Simulation summary

Calculations on tetragonal GaAuSc2 (P4/mmm, No. 123) with r2SCAN meta-GGA yield a lightness (L*) of 77, a CIELAB a* of 1, a CIELAB b* of 6 and a chroma C* of 6.
With r2SCAN+rVV10, we obtain for rhombohedral LaTlNa2Br6 (R3, No. 146) an occupation n_4p per Br atom of 5.5 and a Br 4p-band center vs. VBM (occupied states) of -1.51 eV.
Calculations on tetragonal Rh9TiHf2 (P4/mmm, No. 123) with r2SCAN meta-GGA yield a resistivity × MFP, worst axis of 9.76 ×10⁻¹⁶ Ω m².
Measurements on AlPO4 (phase not stated) find a formation enthalpy of -1733.8 kJ/mol (single crystal, 298 K). With r2SCAN meta-GGA, we obtain for moganite-type aluminum orthophosphate (P2/c, No. 13) a formation energy from the elements of -2.9 eV/atom.
With r2SCAN meta-GGA, we obtain for tetragonal RhNiY2B2N2 (P-4m2, No. 115) a first-neighbor distance r(B–N) of 1.48 Å, a first-neighbor distance r(Ni–B) of 2.15 Å, a first-neighbor distance r(Rh–B) of 2.15 Å and a first-neighbor distance r(Y–N) of 2.33 Å.
With r2SCAN shifted to the HSE06 gap + spin-orbit coupling, we obtain for Zr2Pd2AlBi (I-42d) a RI at 589 nm (polarization ⊥ c) of 5.14 and a refractive index at 589 nm for light polarized along c of 5.47.
Calculations on LaNiAgP2 (P4/nmm) with r2SCAN meta-GGA yield a resistivity × MFP, worst axis of 31.5 ×10⁻¹⁶ Ω m².
With r2SCAN meta-GGA, we obtain for tetragonal Zn4NbSc5 (P4/mmm, No. 123) a C11 of 134 GPa, a C12 of 54.1 GPa, a C13 of 72.6 GPa, a C33 of 116 GPa, a C44 of 77.1 GPa and a C66 of 59.6 GPa.